Computed values

r²SCAN+rVV10 predicts that Ni2MnTe3 (P63/mmc) has a formation energy per atom of -0.3 eV per atom.
r2SCAN predicts that VLi$_3$Cl$_6$ (C2) has a formation energy per atom of -1.9 eV per atom.
r²SCAN+U predicts that La3FeO6 (Cmc21) has a formation energy per atom of -3.3 eV per atom.
r²SCAN+rVV10 gives Sn$_5$Ag$_6$Sr$_3$ (Immm) a formation energy per atom of -0.4 eV per atom.
r2SCAN gives Ni$_3$Ta$_2$Si (P6$_3$/mmc) a formation energy per atom of -0.5 eV per atom.
r²SCAN+rVV10 gives CuTlPSe$_3$ (P2$_1$/c) a formation energy per atom of -0.3 eV per atom.
r2SCAN predicts that Mo4FeB3 (I4/mcm) has a formation energy per atom of -0.4 eV per atom.
r2SCAN predicts that V$_3$CaO$_5$ (Cmcm) has a formation energy per atom of -2.7 eV per atom.
r2SCAN gives Zr6Fe16Si7 (I4/mmm) a formation energy per atom of -0.4 eV per atom.
r2SCAN predicts that HgTi$_2$N (P6$_3$/mmc) has a formation energy per atom of -1.1 eV per atom.
r²SCAN+rVV10 predicts that Al$_2$GeS (I$\bar{4}$2d) has a formation energy per atom of -0.5 eV per atom.
r²SCAN+rVV10 gives FeDy₆Te₂ (P6̄2m) a formation energy per atom of -0.7 eV per atom.